Crystal	Space group	System	Theory	Result
Ti2ZnN MAX phase	-	-	vdW-DF-cx	density of states within about 0.4 eV of the Fermi level 0.546 states/eV per atom
hexagonal FrYO2	P63/mmc, No. 194	(11-20) face, 8.9 Å thick layer	GGA-PBEsol	electron affinity 1.1 eV
VCr3	Cmcm	-	HSE	density of states within about 0.2 eV of the Fermi level 0.400 states/eV per atom
orthorhombic ScPtGe	Pnma, No. 62	neutral Pt self-interstitial (Pt_i), 24 atoms per supercell	optB88-vdW	density of states within about 0.4 eV of the Fermi level 0.379 states/eV per atom
IrPt3Sb8	R-3	-	rMS-RPBEl	density of states within about 0.4 eV of the Fermi level 0.382 states/eV per atom
monoclinic Zr3Ni2Si4	C2/m, No. 12	(010) face, 7.8 Å thick layer	GGA-PBEsol	theoretical band gap 0.0 eV
tetragonal In3Te	P4/mmm, No. 123	(110) face, 8.3 Å thick layer	GGA-PBEsol	surface energy 0.3 J/m²
cubic Cs2ThI6	Fm-3m, No. 225	(111) face, 6.9 Å thick layer	GGA-PBEsol	ionization potential 6.0 eV